Simulation summary

formula  case  theory  remark  Eckart tunneling coefficient of the highest-lying transition state at 100 °C  Eckart tunneling coefficient of the highest-lying transition state at 200 °C  Eckart tunneling coefficient of the highest-lying transition state at 300 °C  Eckart tunneling coefficient of the highest-lying transition state at 400 °C
gas-phase reaction MoH2Cp2 + SiF(OH)(OSiH3)2 → MoH(OSiF(OSiH3)2)Cp2 + H2  second reactant: a molecular model of a silanol beside a fluoride; surface modeled: silica  ωB97M-V//ωB97X-D3(BJ)  -  1.3  1.1  1.1  1.1
gas-phase protolysis MoHCp(CO)3 + HCOOH → Mo(HCOO)Cp(CO)3 + H2  -  ωB97M-V//ωB97X-D3(BJ)  -  1.1  1.1  1.1  1
gas-phase abstraction TaH3Cp2 + NH2 → TaH2Cp2 + NH3  -  ωB97M-V//ωB97X-D3(BJ)  -  1  1  1  1
vapor-phase ligand metathesis of RuF5 with GeH4 giving RuHF4 and GeH3F  -  ωB97M-V//ωB97X-D3(BJ)  -  1  1  1  1
the gas-phase reaction Ru(dmpd)2 + Si(NH2)4 → Ru(dmpd)(NH2) + Si(NH2)3(CH(C(CH2)(CH3))2)  second reactant: a molecular model of an amino group; surface modeled: silicon nitride; dmpd: 2,4-dimethylpentadienyl  ωB97M-V//ωB97X-D3(BJ)  another of the model's groups binds in the highest saddle, which may lie too low  1  1  1  1
gas-phase reaction SiHClI2 + HCl → SiCl2I2 + H2  -  ωB97M-V//ωB97X-D3(BJ)  -  1.9  1.5  1.3  1.2
gas-phase abstraction Ru(CH3)Cp(CO)2 + O → Ru(CH2)Cp(CO)2 + OH  -  ωB97M-V//ωB97X-D3(BJ)  -  1  1  1  1
gas-phase protolysis MoH2Cp2 + CH3CH(CH3)OH → MoH(CH3CH(CH3)O)Cp2 + H2  -  ωB97M-V//ωB97X-D3(BJ)  -  3.2  1.9  1.5  1.4
gas-phase reaction BBr3 + CH3SH → BBr2SCH3 + HBr  -  ωB97M-V//ωB97X-D3(BJ)  -  1.9  1.5  1.3  1.2
gas-phase reaction of Nb((CH3)3CN)(N(CH3)2)3 with Si2H6 to form the addition product Nb(SiH3NC(CH3)3)(N(CH3)2)3(SiH3)  -  ωB97M-V//ωB97X-D3(BJ)  -  1  1  1  1
gas-phase reaction SnCl2 + PH3 → Sn(PH2)Cl + HCl  -  ωB97M-V//ωB97X-D3(BJ)  -  1  1  1  1
gas-phase protolysis Ru(CH3)Cp(CO)2 + HCl → Ru(CH3)Cl(CO)2 + CpH  -  ωB97M-V//ωB97X-D3(BJ) (ωB97X-V for some structures)  -  1  1  1  1
the gas-phase protolysis MoClF3 + HF → MoF4 + HCl  -  ωB97M-V//ωB97X-D3(BJ)  -  1  1  1  1
gas-phase reaction Si(OCH3)3(OH) + H2O → Si(OCH3)2(OH)2 + CH3OH  -  ωB97M-V//ωB97X-D3(BJ)  -  1.6  1.3  1.2  1.1
vapor-phase ligand metathesis of SiCl2(CH3)2 with Al(CH3)3 giving SiCl(CH3)3 and Al(CH3)2Cl  -  ωB97M-V//ωB97X-D3(BJ)  -  1  1  1  1
Ru(cymene)(chd) + CH3 → Ru(cyclo[C(CH(CH3)2)CHCHC(CH2)CHCH])(chd) + CH4 (gas-phase abstraction)  chd: 1,3-cyclohexadiene, cymene: p-cymene  ωB97M-V//ωB97X-D3(BJ)  -  11  4.1  2.5  1.9
the gas-phase abstraction Mo((CH3)3CN)2Cl2 + H → Mo((CH3)3CN)2Cl + HCl  -  ωB97M-V//ωB97X-D3(BJ)  -  1  1  1  1
gas-phase insertion SiH(N(CH3)2)3 + SiF2 → CH3N(CH3)Si(N(CH3)2)(SiHF2)N(CH3)CH3  -  ωB97M-V//ωB97X-D3(BJ)  -  1.1  1.1  1  1
gas-phase ligand metathesis Ta(N(CH3)2)5 + Si2H6 → TaH(N(CH3)2)4 + CH3N(CH3)SiH2SiH3  -  ωB97M-V//ωB97X-D3(BJ)  -  1  1  1  1
O + Zn(CH3)2 → OH + Zn(CH2)(CH3) (abstraction, gas phase)  -  ωB97M-V//ωB97X-D3(BJ)  -  1  1  1  1
gas-phase ligand exchange MoCp2Cl2 + BH3 → MoHCp2Cl + BH2Cl  -  ωB97M-V//ωB97X-D3(BJ)  -  1.2  1.1  1.1  1.1
gas-phase silylation NbH3Cp2 + Si2H6 → NbH2(SiH3)Cp2 + SiH4  -  ωB97M-V//ωB97X-D3(BJ)  -  1  1  1  1
gas-phase reaction SiCl(CH3)3 + HBr → SiBrCl(CH3)2 + CH4  -  ωB97M-V//ωB97X-D3(BJ)  -  1.1  1  1  1
formation of Nb(N(CH3)2)(CH3)2Cl2 and SiH3CH3 from Nb(CH3)3Cl2 and SiH3N(CH3)2 by gas-phase ligand exchange  -  ωB97M-V//ωB97X-D3(BJ)  -  1  1  1  1